Calculated properties

When Cd3Hg4Sr7 (P4/mmm, tetragonal) is calculated with DFT-r2SCAN, the enthalpy of formation is -0.48 eV per atom.

We ran DFT-r2SCAN on TlRhKH7 (Cm, monoclinic) and found that its enthalpy of formation is -0.11 eV per atom.

We ran DFT-PBE on ZrU2P3 (I4/mmm, tetragonal) and found that its enthalpy of formation is -1.15 eV per atom.

We ran r2SCAN+rVV10 on Cu2Mn3Te4 (I-42m) and found that its enthalpy of formation is -0.26 eV per atom.

We ran DFT-r2SCAN on Pb5GaMn6Sc (Pmm2, orthorhombic) and found that its enthalpy of formation is -0.03 eV per atom.

We ran DFT-r2SCAN on Zn4SmAs4 (P-3m1, trigonal) and found that its enthalpy of formation is -0.56 eV per atom.

When NiLi4N2 (Cm, monoclinic) is calculated with DFT-r2SCAN, the enthalpy of formation is -0.41 eV per atom.

We ran DFT-HSE06 on BiBO3 (R3c, rhombohedral) and found that its enthalpy of formation is -1.85 eV per atom.

When Re5VB3 (C222, orthorhombic) is calculated with DFT-r2SCAN, the enthalpy of formation is -0.37 eV per atom.

We ran DFT-PBE on Mo4GaTe4Se4 (F-43m, cubic) and found that its enthalpy of formation is -0.46 eV per atom.

When Sr2CrB2O6 (C2/m, monoclinic) is calculated with r2SCAN+rVV10, the enthalpy of formation is -2.81 eV per atom.

We ran DFT-r2SCAN on ReW3B4 (Amm2, orthorhombic) and found that its enthalpy of formation is -0.29 eV per atom.